Calculated properties

According to PBEsol ΔSCF on r²SCAN+rVV10 geometries, a Cl atom (in Cl3Zr; bonded to Zr) of the adsorbed product of the step O-H* + ZrCl4 → O-ZrCl3* + HCl on hydroxylated hexagonal La<sub>2</sub>O<sub>3</sub>(0001) with a surface OH concentration of 10.0 × 10¹⁴ cm⁻² (coverage 0.83 per nm²) (remark: its lab check passed, but had no case like this; one of several forms of this termination; the surface is metastable, as it has a lower form; the product may have lower forms; a little less sure, as it converged slowly) has a core-level Cl 2p3/2 binding energy (from the vacuum level of the adsorbate-free surface, calibrated to one measured line) of 201.93 eV.
At the DD-r²SCAN level, Fe replacing Ti in anatase TiO<sub>2</sub> (I4<sub>1</sub>/amd) (net spin 3 μB at charge +1 and 4 μB at charge 0) (remark: the same atoms are lower as another defect; such values missed their lab check) shows a relaxation energy (charge +1, from the geometry of charge 0) of 0.90 eV, a Huang Rhys factor (charge +1, from the geometry of charge 0) of 15, an effective phonon energy (charge +1, along the +1/0 configuration coordinate) of 54 meV, a relaxation energy (charge 0, from the geometry of charge +1) of 1.10 eV, a Huang Rhys factor (charge 0, from the geometry of charge +1) of 17 and an effective phonon energy (charge 0, along the +1/0 configuration coordinate) of 60 meV.
At the DFT (r2SCAN) level, interstitial H near the HfO<sub>2</sub>/Si(001) interface (0.5 Å into the Si from interface 2, the lower (001) face of Si against HfO2, bonded to 1 O at charge +1, bonded to 2 Hf at charge -1) (remark: one site in one model; one charge is only metastable; its depth differs with its charge; the same calculation in HSE06 missed its lab check) shows a transition level above valence band of Si (+1/0) of 1.85 eV and a transition level above valence band of Si (0/-1) of -0.66 eV.
At the r²SCAN+rVV10 level, the reaction O-H* + B(OEt)3 → O-B(OEt)2* + EtOH (first ligand exchange) on hydroxylated α-Al<sub>2</sub>O<sub>3</sub>(0001) surface with 15.3 nm⁻² of bridging OH (1.37 nm² cell) shows a zero-point correction to the activation barrier (from the adsorbed state) of -0.15 eV, a zero-point correction to the transition-state energy (relative to the separated reactants) of -0.15 eV, a zero-point correction to the adsorption energy before reaction of 0.01 eV and a zero-point correction to the reaction energy (from the separated reactants to the separated products) of -0.04 eV.
At the r²SCAN+rVV10 level, a C atom (in a molecule with no bond to the surface; bonded to H and 2 N; C-N 1.32 to 1.34 Å) of intact adsorbed 1,2,4-triazole on SiO<sub>2</sub>(101) (α-cristobalite, OSiMe3: 2.4 nm⁻², OH: 2.4 nm⁻²) (coverage 0.61 per nm²) (remark: one of several forms of this termination) shows a bond length C-H of 1.08 Å and a height above the adsorbate-free surface's top heavy atom of 0.0 Å.
At the DFT (r2SCAN) level, an O atom (bonded to 2 In and 1 Ga; to 3 In and 1 Ga without the defect; 2.87 Å from the defect) at an O vacancy with one H 3.3 Å away (charge -1; as H on metal; the missing O was bonded to 1 In and 2 Ga; the metals nearest to the vacant site are In at 1.5 Å, Ga at 1.7 Å, Ga at 2.7 Å, Ga at 3.5 Å and In at 3.7 Å) in amorphous In-Ga-O with In:Ga = 1:1 (remark: such values missed their lab check; a learned potential made the glass; metals trap two of the electrons, and in HSE06 such forms are almost never as stable as charge +1) shows a quadrupole coupling C_Q of ¹⁷O of 4.21 MHz and a field-gradient asymmetry η of 0.67.
According to HSE06 on r²SCAN+rVV10 geometries, (Sr, Ti) co-doped layered hexagonal GaN with 4.17% Sr and 4.17% Ti on the cation sites, layers held flat (stress-free, one quasi-random Ga44Sr2Ti2N48 cell) (remark: not checked against measurements) has an energy relative to the wurtzite phase of 444.4 meV per formula unit.
At the hybrid DFT (HSE06) level, a F–Ca defect pair (F<sub>O</sub>–Ca<sub>La</sub>) in rhombohedral perovskite LaAlO<sub>3</sub> (in its lowest form at each charge) (remark: rough, as the host's stress is far from linear; depends on the cell's size; not checked against measurements) shows a change in formation energy at a hydrostatic volume change of -1.5% (charge 0) of -30 meV, a change in formation energy at a hydrostatic volume change of +1.5% (charge 0) of 25 meV and a change in formation energy at +2% biaxial strain in the (001) plane (charge 0) of 423 meV.
According to DFT (r2SCAN), interstitial H in amorphous In-Ga-Zn oxide (In:Ga:Zn = 4:1:1) (remark: a learned potential made the glass; the activation energy is too high, to judge by measurements) has a standard deviation over samples of the long-range migration barrier from the deepest site (charge +1) of 0.20 eV.
According to PBEsol on rescaled r²SCAN geometries, a free-standing 0.79 nm thick (100) film of PtAl2 (Fm-3m) (5 atomic layers, both faces Al-terminated, 300 K, current along [011]) (remark: not checked against measurements) has a ballistic conductance per width (Fermi level shifted by -0.2 eV) of 6.94 G₀/nm, a ballistic conductance per width (Fermi level shifted by -0.1 eV) of 7.38 G₀/nm, a ballistic conductance per width (Fermi level shifted by +0.1 eV) of 7.83 G₀/nm and a ballistic conductance per width (Fermi level shifted by +0.2 eV) of 7.82 G₀/nm.
At the DFT-PBEsol level, Fe diffusing interstitially in 3C-SiC (path: the lowest for long-range travel, charge +2) (remark: a change of spin could lower the barrier; not checked against measurements) shows a lowest principal value of the saddle's elastic dipole less the ground state's orientation average (positive if it expands the crystal) of -0.2 eV, a middle principal value of the saddle's elastic dipole less the ground state's orientation average (positive if it expands the crystal) of 10.9 eV and a highest principal value of the saddle's elastic dipole less the ground state's orientation average (positive if it expands the crystal) of 21.6 eV.
At the PBEsol ΔSCF on r²SCAN+rVV10 geometries level, an O atom (in NO2; bonded to N, and to Cu of the surface; one of 2 alike) of reacted HNO3 (split into NO2 (on Cu) and OH (on Cu)) on bare (111)-oriented copper surface (coverage 1.14 per nm²) (remark: other products may be lower) shows a core-level O 1s binding energy (from the Fermi level, calibrated to one measured line) of 531.69 eV.
According to HISS, a H–vacancy defect pair (H<sub>i</sub>–v<sub>O</sub>) in ordered Hf<sub>0.5</sub>Zr<sub>0.5</sub>O<sub>2</sub> (Pc) (on the O site with 2 Hf + 1 Zr neighbours at a mean 2.11 Å, net spin 1 μB at charge +2 and 0 μB at charge +1, in a metastable form at charge +2) (remark: one charge is never the lowest (negative U); the pair isn't bound at some charges) has a mass-weighted displacement ΔQ between the charge states (+2/+1) of 3.42 amu^½ Å and a largest displacement of an atom between the charge states (+2/+1) of 0.17 Å.
At the r²SCAN molecular dynamics level, the recoil ejection of N from the surface of initially bare Mo(110), then modified (added N: 10.7 per nm²) (kick along the outward normal to the N atom, which has 3 N-Mo bonds to the surface and lies 0.33 Å below the highest atom, 0.84 nm² cell at 0 K, one trajectory after a recoil of 10.2 eV) shows a greatest force pulling the N back of 4.16 eV/Å, a rise of the N at the greatest force of 1.42 Å, an angle of its flight from the normal (as the N comes clear) of 57 degrees, a kinetic energy of its lateral motion (as the N comes clear) of 1.46 eV, a kinetic energy of the slab (as the N comes clear) of 0.45 eV and a largest displacement in the slab (as the N comes clear) of 0.47 Å.
According to DFT (r2SCAN), interstitial-type O defect near the boundary of non-crystalline La<sub>2</sub>O<sub>3</sub> on non-crystalline SiO<sub>2</sub> (2.0 Å into the amorphous SiO2 from interface 1, bonded to 1 La + 1 O + 1 Si at charge 0, bonded to 2 Si at charge -2) (remark: one site in one model; one charge is only metastable; includes a wider rearrangement of the stack; the defect moves or rebonds away from this site; its depth differs with its charge; the same calculation in HSE06 missed its lab check) has a transition level above valence band of amorphous La2O3 (-1/-2) of -0.58 eV.
According to DFT (LDA), BaZrO<sub>3</sub> perovskite (2 Na_Ba + 1 O vacancy per 8 f.u.) (lowest arrangement found, stress-free, space group Pmm2, pseudocubic axes a ≤ b ≤ c, single domain at 0 K and fixed strain) (remark: the same calculation in r2SCAN+rVV10 missed its lab check; a very soft mode makes the permittivity uncertain along one axis; the cell is polar, so this may be a frozen ferroelectric's response; its symmetry isn't settled) has a mean static permittivity of 44.5, a static permittivity along a of 41.6, a static permittivity along b of 49.1 and a static permittivity along c of 42.7.